Computed values

PBEsol+DMFT run on trigonal Mo₃MnGa₂C₂(112̄0) (P3m1), t_film = 4.5 Å finished: max. long-lived d moment (PM state) = 3.393 μB, largest instantaneous d-shell moment m_inst = 3.585 μB
PBEsol+DMFT run on anticotunnite lithium oxide, Pd replacing Li (3-fold site), with 6.25% palladium finished: max. long-lived d moment (PM state) = 0.820 μB, largest instantaneous d-shell moment m_inst = 0.944 μB
PBEsol+DMFT run on orthorhombic Co₃Ni₃Si₄ (Pmm2) finished: max. long-lived d moment (PM state) = 0.381 μB, largest instantaneous d-shell moment m_inst = 1.440 μB
PBEsol+DMFT run on hexagonal Pd₆InSb (P6̄m2) finished: max. long-lived d moment (PM state) = 0.018 μB, largest instantaneous d-shell moment m_inst = 0.678 μB, quasiparticle mass enhancement factor m*/m_b = 1.036
PBEsol+DMFT run on rhombohedral RhCo₂NiAl₄ (R3̄m), Pb replacing Al (8-fold site), with 25% lead finished: max. long-lived d moment (PM state) = 0.453 μB, largest instantaneous d-shell moment m_inst = 1.390 μB
PBEsol+DMFT run on hexagonal W₃Cr₂N₅ (P6̄m2) finished: max. long-lived d moment (PM state) = 0.733 μB, largest instantaneous d-shell moment m_inst = 2.107 μB
PBEsol+DMFT run on L12 Fe₃Ga (Pm3̄m), Si replacing Ga, 1/8 substitution finished: max. long-lived d moment (PM state) = 1.748 μB, largest instantaneous d-shell moment m_inst = 2.309 μB
PBEsol+DMFT run on cubic manganese aluminum (Pm3̄m), In replacing Mn, 1/16 substitution finished: max. long-lived d moment (PM state) = 2.765 μB, largest instantaneous d-shell moment m_inst = 3.088 μB